Task: estimate the DFT (PBEsol) result for the surface vacancy on fcc Ir(311) (supercell enlarged to 165 sites, unreconstructed) (remark: not checked against measurements).
Answer: formation energy E_f, bulk reference 0.65 eV

Q: What does rev-vdW-DF2 give for adsorbed N(CH3)2 on Si-terminated tetragonal MoSi2(112) (remark: this method missed its lab check)?
A: The reaction energy to form it from the gases CH4, NH3 and H2 is 0.63 eV.